First-principles data

gas-phase formation of Ta(CH3)2BrCl2 and CH4 from Ta(CH3)3Cl2 and HBr by protonolysis | ωB97X-D3(BJ) | Ta-C distance (reacting bond in the first reactant) 2.14 Å | Ta-C Mayer bond order (reacting bond in the first reactant) 1.10 | Hirshfeld charge on the Ta in the first reactant 0.68 e | H-Br distance (reacting bond in the second reactant) 1.42 Å | H-Br Mayer bond order (reacting bond in the second reactant) 0.99
homogeneous gas reaction in which Ta(CH3)3Cl2 and Zn(C2H5)2 swap ligands to yield Ta(C2H5)(CH3)2Cl2 and Zn(C2H5)(CH3) | ωB97X-D3(BJ) | Ta-C distance (reacting bond in the first reactant) 2.14 Å | Ta-C Mayer bond order (reacting bond in the first reactant) 1.10 | Hirshfeld charge on the Ta in the first reactant 0.68 e | Zn-C distance (reacting bond in the second reactant) 1.96 Å | Zn-C Mayer bond order (reacting bond in the second reactant) 0.97 | Hirshfeld charge on the Zn in the second reactant 0.48 e
gas-phase formation of Ta(CH3)Cl2I2 and CH4 from Ta(CH3)2Cl2I and HI by protonolysis | ωB97X-D3(BJ) | Ta-C distance (reacting bond in the first reactant) 2.14 Å | Ta-C Mayer bond order (reacting bond in the first reactant) 1.12 | Hirshfeld charge on the Ta in the first reactant 0.59 e | H-I distance (reacting bond in the second reactant) 1.61 Å | H-I Mayer bond order (reacting bond in the second reactant) 0.99
the gas-phase protolysis TaCp(CO)4 + PH3 → Ta(PH2)(CO)4 + CpH | ωB97X-D3(BJ) | Ta-C distance (reacting bond in the first reactant) 2.39 Å | Ta-C Mayer bond order (reacting bond in the first reactant) 1.89 | Hirshfeld charge on the Ta in the first reactant 0.17 e | H-P distance (reacting bond in the second reactant) 1.42 Å | H-P Mayer bond order (reacting bond in the second reactant) 0.98
gas-phase adduct of Ta(CH3)(OH)2Cl2 with H2O preceding protonolysis to Ta(OH)3Cl2 and CH4, singlet | ωB97X-D3(BJ) | Ta-C distance (bond that the reaction breaks) 2.18 Å | Ta-C Mayer bond order (bond that the reaction breaks) 1.03 | H-O distance (bond that the reaction breaks) 0.97 Å | H-O Mayer bond order (bond that the reaction breaks) 0.95 | Ta-O distance (bond that the reaction forms) 2.33 Å | Ta-O Mayer bond order (bond that the reaction forms) 0.35
Ru (P63/mmc), Ta-C pair (Ta on Ru's site and interstitial C), 96-site supercell | r2SCAN | Ta-C distance (in the most stable configuration found) 2.12 Å
transition structure for formation of TaH2(CH3)Cl2 and SiH3CH3 via gas-phase ligand exchange of TaH(CH3)2Cl2 with SiH4, singlet path | ωB97X-D3(BJ) | Ta-C distance (breaking bond) 2.34 Å | Ta-C Mayer bond order (breaking bond) 0.61 | Si-H distance (breaking bond) 1.64 Å | Si-H Mayer bond order (breaking bond) 0.45 | Ta-H distance (forming bond) 1.85 Å | Ta-H Mayer bond order (forming bond) 0.45